crystal & space group & case & theory & remark & result \\
\hline
CoRu & P3̄m1 & (101̄0) facet, film 4.6 angstroms in thickness & GGA-PBE & - & ⟨d_NN⟩ 2.473 angstrom; distance between the top and bottom atomic planes of the slab 2.919 angstrom; shortest interatomic distance d_min 2.405 angstrom \\
antimony telluride & - & free-standing 2D crystal & GGA-PBEsol & - & electron affinity χ 4.23 eV \\
CdSnS2 & R3m & sheet, 2 layers & PBE+D3 & doubtful & electron affinity χ 4.32 eV \\
AlAs₂In₂P & Cm & point defect Va_{In}[0], 30 atoms/cell & GGA-PBEsol & doubtful & net spin magnetization integrated over the cell 0.247 μB; highest spin magnetic moment among all atomic sites 0.044 μB \\
HgTe₅Zn₄ & I4̄ & point defect Ga_{Hg}, 1/4 substitution & GGA-PBEsol & - & cell parameter a 9.726 angstrom; c-axis lattice parameter 6.162 angstrom; doped-site bond distance d_avg, averaged over the 4 nearest neighbours 2.743 angstrom; atomic volume change ΔΩ/Ω_0 0.121 % \\
Ag₃Co₄Cu & P6̄m2 & - & optB86b-vdW & - & total magnetic moment per atom 0.81 Bohr magnetons per atom \\
LaAgOS & P4/nmm & neutral Ag-on-S antisite, 32-atom cell & GGA-PBEsol & - & average displacement of first-nearest-neighbor atoms away from the defect site -0.009 angstrom; maximum change in position of a host atom 0.103 angstrom \\
Bi2BrI3Cl2 & - & sheet & GGA-PBEsol & doubtful & ionisation energy 6.79 eV \\
Al₃BGa₂N₆ & P31m & point defect Al_{Ga}[0], 36-atom cell, μ_i = μ_i(pure element) & AM05 & doubtful: it includes the strain energy of another functional's geometry & E_form -1.55 eV \\
beta-LiPb & Pm-3m & (110) surface, 7.4 Å film & r²SCAN+D3(BJ) & - & vacuum work function 3.98 eV \\
InN₂Sc & P4/mmm & - & GGA-PBEsol & - & mean atomic volume 11.9 Å³ per atom \\
MoN₂Zr & P6̄m2 & (112̄0) facet, film 9.0 angstroms in thickness & LDA & - & density of electronic states g(E) within roughly 0.2 eV on either side of the Fermi level 0.663 states/eV per atom \\